Calculated properties

* cadmium germanium diphosphide (CdGeP2) (I-42d, no. 122), lattice parameters set to CdGeAs2 values: DFT (LDA) calculated band gap 0.2 eV; vs experiment: unstrained CdGeP2 (I-42d): band gap 1.8 eV
* Ga2Al3P4As (Imm2), at 8 GPa: DFT (LDA) calculated band gap 1.2 eV
* CrMoIr8 (P4/m, no. 83): DFT-r2SCAN calculated band gap 0.0 eV
* Li3O (P-31m), on the lattice of Ag3O: DFT-PBEsol calculated band gap 0.0 eV
* HfTi2S6 (P-31m, no. 162), -0.5% (0001) biaxial strain: B1WC calculated band gap 1.1 eV
* HfSi5C6 (R3, no. 146): DFT-HSE06 calculated band gap 2.2 eV
* NbAl (P21/m, no. 11): rev-vdW-DF2 calculated band gap 0.0 eV
* BaYCuSe3 (Cmcm, no. 63), -2% (001) biaxial strain: DD-r²SCANH+SOC calculated band gap 1.9 eV
* CdSn4O5 (I-4m2, no. 119): DFT-HSE06 calculated band gap 0.0 eV
* Zr2VB4 (Immm), +2.4% biaxial strain in the (001) plane: DFT-HSE06 calculated band gap 0.0 eV
* SrMgAsO4F (C2/c, no. 15), lattice parameters set to CaMgAsO4F values: r²SCAN+D3(BJ)-ATM calculated band gap 5.3 eV
* Ti2AlN (P63/mmc, no. 194), -1% uniaxial strain parallel to [1-100]: DFT (LDA) calculated band gap 0.0 eV; vs experiment: unstrained Ti2AlN (MAX phase, P63/mmc): band gap 0 eV (a metal, no gap)